| Compound | Space group | Case | Method | Remark | Result |
|---|---|---|---|---|---|
| Tl2SBr3Cl3 | Fmm2 | - | r2SCAN meta-GGA | - | formation energy -0.63 eV per atom |
| Mg2Hg2ZnS5 | R3m | (11-20)-plane biaxial strain: -1.5% | DFT (PBEsol) | without LO-TO splitting | highest zone-center phonon 391 cm⁻¹ |